First-principles data

Within hybrid DFT (HSE06), a Li substitutional on Mo in 3R-MoS$_{2}$ (space group R3m) is found to have a transition level above valence band (0/-1) of 0.11 eV, a transition level below conduction band (0/-1) of 1.19 eV, a transition level above valence band (-1/-2) of 0.73 eV and a transition level below conduction band (-1/-2) of 0.57 eV.
Within DFT (r2SCAN), an O atom (bonded to 1 In and 2 Ga at 1.83 to 2.08 Å) in amorphous multicomponent oxide with In, Ga and Zn cations in a mole ratio of 1:2:1 (defect-free quenched configuration #6) (remark: such values missed their lab check; a learned potential made the glass) is found to have a quadrupole coupling C_Q of ¹⁷O of 4.90 MHz and a field-gradient asymmetry η of 0.26.
Within r²SCAN+rVV10, vacancy-compensated Pr-doped Pca2₁ ZrO$_{2}$, Pr on 12.5% of cation sites and vacancies on 3.12% of O sites (relaxed lattice parameters and positions (zero stress), one Zr$_{28}$Pr$_{4}$O$_{62}$ SQS, no configurational averaging) (remark: the polar phase is strongly distorted) is found to have a mean Bader charge of Pr of 2.22 e, a mean Bader charge of Zr of 2.68 e and a mean Bader charge of O of -1.35 e.
Substitutional Mg on the Si site at a perfect 60° dislocation in Si (space group Fd$\bar{3}$m) (Burgers vector 1/2⟨110⟩, line along ⟨110⟩, glide plane (111), core structure: glide set, with a 5/7 ring and its core atoms paired along the line, one defect per 15.4 Å of line) was studied in HSE06 on r²SCAN geometries (remark: the same calculation in r2SCAN missed its lab check), where its binding energy to the dislocation (positive if they attract, Fermi level 0.23 eV above the valence band) equals 2.24 eV and its binding energy to the dislocation (positive if they attract, Fermi level 0.73 eV above the valence band) equals 1.73 eV.
Within optB86b-vdW on r²SCAN geometries, a Mg substitutional on Al in ScAl (space group Pm$\bar{3}$m) (chemical potentials bounded by the elemental phases or spontaneous vacancy formation, competing compounds not considered) (remark: not checked against measurements) is found to have a solution energy (Sc-rich, Mg from bulk Mg) of -0.37 eV and a solution energy (Al-rich, Mg from bulk Mg) of 0.58 eV.
Within r²SCAN molecular dynamics, the recoil ejection of O from the surface of adsorbate-free monoclinic HfO$_{2}$($\bar{1}$11) (oxygen at a depth of 1.94 Å from the slab's highest atom, attached through 4 O–Hf bonds, recoiling perpendicularly outward, 0 K, 1.31 nm² cell) (remark: not checked against measurements) is found to have an outward kinetic energy left to the O once it has escaped (estimated after a recoil of 13.7 eV) of 0.62 eV.
the gas-phase dissociative electron attachment e⁻ + LaCl2(NEt2) → LaCl(NEt2) + Cl⁻ was studied in ωB97M-V//ωB97X-D3(BJ) (remark: not checked against measurements), where its thermochemical threshold energy at 0 K equals 1.85 eV.
An In atom (bonded to 6 O; to 5 O without the defect; 3.84 Å from the defect) at an O vacancy holding one H (charge -1; as H on metal; the missing O was bonded to 1 In and 2 Ga; nearest metals Ga at 1.8 Å, Ga at 2.0 Å, In at 2.4 Å, Ga at 2.8 Å and In at 3.1 Å) in amorphous InGaO_x (In/Ga = 2/1) was studied in HSE06 on r²SCAN geometries (remark: such values missed their lab check, which had only other elements; a learned potential made the glass; it may ionize in a larger cell; metals trap two of the electrons, and in HSE06 such forms are almost never as stable as charge +1), where its quadrupole coupling C_Q of ¹¹⁵In equals 321 MHz.